Task: estimate the harmonic transition-state theory on optB88-vdW//rev-vdW-DF2 result for the loss of one H atom from adsorbed CH3CHCH to the Al/Rh-terminated RhAl(110) surface, leaving CH2CHCH* and H* (remark: the same calculation in rev-vdW-DF2 missed its lab check on barriers).
Answer: log10 kf(200 °C) in s⁻¹ 2.4, log10 kf(300 °C) in s⁻¹ 4.2, log10 kf(400 °C) in s⁻¹ 5.4 and log10 of the backward rate constant in site⁻¹ s⁻¹ at 300 °C and unit coverages 6.0

Task: estimate the harmonic transition-state theory on optB88-vdW//rev-vdW-DF2 result for the elementary step SiH2Cl* → SiH2* + Cl* over the silicon-terminated (021) facet of C49-phase TiSi2 (axis convention a < c < b) (remark: the same calculation in rev-vdW-DF2 missed its lab check on barriers).
Answer: log10 kf(200 °C) in s⁻¹ 5.7, log10 kf(300 °C) in s⁻¹ 6.9, log10 kf(400 °C) in s⁻¹ 7.7 and log10 of the backward rate constant in site⁻¹ s⁻¹ at 300 °C and unit coverages 5.0

Task: estimate the harmonic transition-state theory on RPBE//rev-vdW-DF2 result for detachment of acac from BH in BHOC(CH3)(CHC(CH3)(O))* on Ru(0001), with both fragments remaining adsorbed (acac: acetylacetonate).
Answer: log10 kf(200 °C) in s⁻¹ -1.6, log10 kf(300 °C) in s⁻¹ 0.9, log10 kf(400 °C) in s⁻¹ 2.7 and log10 of the backward rate constant in site⁻¹ s⁻¹ at 300 °C and unit coverages 5.8

Task: estimate the harmonic transition-state theory on rev-vdW-DF2 result for CH2C(O)CH2O* → CH2C(CH2)O* + O* on Cu(111) (remark: this method missed its lab check on barriers).
Answer: log10 kf(200 °C) in s⁻¹ 2.8, log10 kf(300 °C) in s⁻¹ 4.6, log10 kf(400 °C) in s⁻¹ 5.9 and log10 of the backward rate constant in site⁻¹ s⁻¹ at 300 °C and unit coverages 6.5

Q: What does harmonic transition-state theory on rev-vdW-DF2 give for the step in which adsorbed CH2CCHC and adsorbed O react to give adsorbed CHCCHC and adsorbed OH on Ir(111) (remark: this method missed its lab check on barriers; a much lower path may exist)?
A: The log10 k_fwd (s⁻¹ per site, unit coverages) at 200 °C is -1.8, the log10 k_fwd (s⁻¹ per site, unit coverages) at 300 °C is 0.9, the log10 k_fwd (s⁻¹ per site, unit coverages) at 400 °C is 2.7 and the log10 of the backward rate constant in site⁻¹ s⁻¹ at 300 °C and unit coverages is 4.2.

Q: What does harmonic transition-state theory on r2SCAN+rVV10//rev-vdW-DF2 give for BHOH(a) → BH(a) + OH(a) on the molybdenum (111) surface (remark: the same calculation in rev-vdW-DF2 missed its lab check on barriers)?
A: The log10 kf(200 °C) in s⁻¹ is 8.8, the log10 kf(300 °C) in s⁻¹ is 9.6, the log10 kf(400 °C) in s⁻¹ is 10.2 and the log10 of the backward rate constant in site⁻¹ s⁻¹ at 300 °C and unit coverages is 6.7.

Task: estimate the harmonic transition-state theory on r2SCAN+rVV10//rev-vdW-DF2 result for the reaction cyclo[CH2CHCHCHCHCH]* → C6H6* + H* on Si-terminated Mo5Si3(110) (remark: the same calculation in rev-vdW-DF2 missed its lab check on barriers).
Answer: log10 kf(200 °C) in s⁻¹ 5.2, log10 kf(300 °C) in s⁻¹ 6.7, log10 kf(400 °C) in s⁻¹ 7.7 and log10 of the backward rate constant in site⁻¹ s⁻¹ at 300 °C and unit coverages 4.3

Task: estimate the harmonic transition-state theory on RPBE//rev-vdW-DF2 result for the reaction CH2C(O)CHC(C)O* → CH2C(O)CHCC* + O* on Co(0001).
Answer: log10 kf(200 °C) in s⁻¹ 2.3, log10 kf(300 °C) in s⁻¹ 4.3, log10 kf(400 °C) in s⁻¹ 5.6 and log10 of the backward rate constant in site⁻¹ s⁻¹ at 300 °C and unit coverages -2.5

Q: What does harmonic transition-state theory on r2SCAN+rVV10//rev-vdW-DF2 give for the SiHCl2* → SiHCl* + Cl* step on the Si-terminated PtSi(011) slab (axes b < a < c) (remark: the same calculation in rev-vdW-DF2 missed its lab check on barriers; no saddle was found on the path)?
A: The log10 kf(200 °C) in s⁻¹ is 9.1, the log10 kf(300 °C) in s⁻¹ is 9.9, the log10 kf(400 °C) in s⁻¹ is 10.4 and the log10 of the backward rate constant in site⁻¹ s⁻¹ at 300 °C and unit coverages is 7.0.

Q: What does harmonic transition-state theory on optB88-vdW//rev-vdW-DF2 give for C2H5* dissociation to CH3* + CH2* on Si-terminated MoSi2(112) (tetragonal phase) (remark: the same calculation in rev-vdW-DF2 missed its lab check on barriers)?
A: The log10 kf(200 °C) in s⁻¹ is -13.8, the log10 kf(300 °C) in s⁻¹ is -9.1, the log10 kf(400 °C) in s⁻¹ is -5.9 and the log10 of the backward rate constant in site⁻¹ s⁻¹ at 300 °C and unit coverages is -9.6.

Task: estimate the harmonic transition-state theory on optB88-vdW//rev-vdW-DF2 result for the reaction CH2C(C)CH* → CH2CC* + CH* on Ru/Si-terminated CsCl-type RuSi(110) (remark: the same calculation in rev-vdW-DF2 missed its lab check on barriers).
Answer: log10 kf(200 °C) in s⁻¹ 5.6, log10 kf(300 °C) in s⁻¹ 7.1, log10 kf(400 °C) in s⁻¹ 8.2 and log10 of the backward rate constant in site⁻¹ s⁻¹ at 300 °C and unit coverages 6.4

Task: estimate the harmonic transition-state theory on optB88-vdW//rev-vdW-DF2 result for Al(C2H5)3I* + Cu* → Al(C2H5)2I* + Cu(C2H5)* on Al-terminated θ-CuAl2(001) (remark: the same calculation in rev-vdW-DF2 missed its lab check on barriers; the surface itself rearranges; the saddle is only one stage's, and another may be higher; DFT didn't follow the whole path; further bonds break past the saddle).
Answer: log10 k_fwd (s⁻¹ per site, unit coverages) at 200 °C 4.3, log10 k_fwd (s⁻¹ per site, unit coverages) at 300 °C 5.7 and log10 k_fwd (s⁻¹ per site, unit coverages) at 400 °C 6.7